Simulation summary

PBE0@PBE run on ordered W0.5Mo0.5Te2 (P-6m2, No. 187), +1.5% (0001) biaxial strain finished: computed minimum direct energy gap = 1.966 eV